DFT results

CaMgC2N4 (C2/m, no. 12), (010) facet, d_slab = 3.4 Å
functional: PET-OMAD-S (machine-learned potential)
surface energy σ: 0.47 J/m^2